P migration by the interstitial mechanism in Rh (space group Fm-3m) (at the highest saddle for diffusion in three dimensions, P next to 4 Rh) was studied in r2SCAN meta-GGA, where its closest P-Rh contact equals 2.05 Å, its d(P–nearest ideal Rh site) equals 1.56 Å and its site-to-site distance d for the P jump equals 1.64 Å.